Computed values

Q: What does DFT-PBEsol give for CoRu4V5 (P4/mmm) ((001) biaxial strain, ε = -0.75%)?
A: The magnetization M is 0.2 μB/atom.

Q: What does DFT-r2SCAN give for NiK3O2 (P4_2/mnm)?
A: The magnetization M is 0.2 μB/atom.

Q: What does OFR2 give for DyCsO2 (R-3m) (lattice parameters set to RbDyO2 values)?
A: The magnetization M is 1.2 μB/atom.

Q: What does optPBE-vdW give for Al2Cr3B2 (Cmmm) (remark: not the ground state)?
A: The magnetization M is 0.4 μB/atom.

Q: What does BLYP give for SnMnTl2Te4 (I-42m) (+2% (001) biaxial strain, out-of-plane dimension fixed)?
A: The magnetization M is 0.0 μB/atom.

Q: What does DFT-PBEsol give for CoPtNi2 (I-4m2)?
A: The magnetization M is 0.8 μB/atom.

Q: What does BEEF-vdW give for CuAg2Co (P4/mmm)?
A: The magnetization M is 0.4 μB/atom.

Q: What does HSE12s give for MnPdP (P-62m) (spins parallel)?
A: The magnetization M is 1.4 μB/atom.